bare α-quartz SiO2(0001), closed by siloxane bridges, etch step (*O)SiF3 + Cl2(g) → *OCl + SiClF3(g) (Cl2 breaking the last Si-O back bond; once the site has reacted with 3 HF), 1.44 nm² cell by rev-vdW-DF2//r2SCAN+rVV10 (remark: not checked against measurements) -> adsorption energy of the pre-reaction complex (negative if exothermic) -0.21 eV, ΔE (separated reactants → separated products) 1.24 eV, adsorbed product complex energy with respect to the isolated reactants 1.03 eV, desorption energy E<sub>des</sub> of the volatile product 0.21 eV
Si-Si cleavage reaction between F⁻(aq) and the SiH(SiH<sub>3</sub>)<sub>2</sub>-SiH<sub>3</sub> cluster model of silicon, 3 additional explicit water molecules, 1 M etchant, associative mechanism by ωB97M-V/C-PCM//B3LYP-D4 (remark: this method missed its lab check) -> Gibbs free energy barrier at 25 °C (largest rise from the reactants or any preceding minimum) 103.0 kJ mol⁻¹, decadic logarithm of the Eyring–Polanyi rate per bond in s⁻¹ at 25 °C with etchant at 1 mol dm⁻³ -5.2